When a Ga atom (neighbours O at 1.84, 1.84, 1.85 and 1.95 Å; H at 1.96 Å; nearest metal Zn at 2.84 Å; 1.96 Å from the defect) at an O vacancy with one H 2.5 Å away (charge 0; as H on metal; the missing O was bonded to 1 Ga and 2 Zn; the metals nearest to the vacant site are Ga at 1.6 Å, Zn at 1.7 Å, Zn at 2.3 Å, Ga at 3.2 Å and Ga at 3.4 Å) in amorphous Ga-Zn oxide (Ga:Zn = 1:1) is calculated with HSE06 on r2SCAN geometries (remark: a learned potential made the glass; this form is never the stable one in HSE06), the s contribution to the local spin moment in the PAW sphere is -0.001 electrons, the p contribution to the atom's net spin in its projector augmented-wave (PAW) sphere is 0.001 electrons and the d-orbital spin population in the atom's PAW sphere is 0.003 electrons. We ran LAK on r2SCAN geometries on a Ga atom (neighbours O at 1.83, 1.89 and 1.90 Å; H at 1.58 Å; nearest metal Zn at 3.04 Å; 1.58 Å from the defect) at an O vacancy holding one H (charge 0; as H on metal; the missing O was bonded to 2 Ga and 1 Zn; nearest metals Ga at 1.7 Å, Ga at 1.9 Å, Zn at 2.6 Å, Ga at 3.0 Å and Ga at 3.2 Å) in In-Ga-Zn oxide (amorphous, 1:2:1 metal atomic ratio) (remark: a learned potential made the glass; it may ionize in a larger cell; this form is never the stable one in HSE06) and found that its s contribution to the local spin moment in the PAW sphere is 0.031 electrons, its p contribution to the atom's net spin in its projector augmented-wave (PAW) sphere is 0.029 electrons and its d-orbital spin population in the atom's PAW sphere is 0.003 electrons.